orthorhombic In2GaN3(100) slab in Cmc2_1, 10.4 Å film by LDA → ionization energy 5.51 eV
rhombohedral Cs2CdSe2O6 in R-3m by GGA-PBEsol → formation enthalpy -1.35 eV/atom
orthorhombic Pb3S2Se in Immm by r2SCAN+rVV10 (remark: doubtful) → hole conductivity effective mass (directional harmonic mean) 0.132 m_e
orthorhombic Ti3VSi8 in C222, Hf(Ti) center (site 2 of 2), 1 in 6 by GGA-PBEsol → length of lattice vector a 8.169 Å, unit-cell parameter b 8.500 Å, cell parameter along the c axis 4.755 Å, average distance from the impurity site to the 10 nearest atoms 2.722 Å, relative change in mean atomic volume 1.936 %
monoclinic PbGeO2 in Pc by HSE06@PBE → calculated min. direct gap 3.174 eV
trigonal TaMoS2Se2 in P3m1, N(S) center (next to 3 Ta), 1 in 8 by optB88-vdW (remark: doubtful) → average DOS within approximately ±0.4 eV of the Fermi level 0.353 states/eV per atom
TaW2, (10-10) film, about 8 Å thick ({211} on the underlying cubic axes) by GGA-PBE → average DOS within approximately ±0.2 eV of the Fermi level 0.989 states/eV per atom
W3MoGeSi7 in Amm2, neutral Mo-on-W antisite (next to 10 Si), 24-atom cell by GGA-PBE → average displacement of first-nearest-neighbor atoms away from the defect site -0.002 Å, largest atomic shift in the host crystal 0.004 Å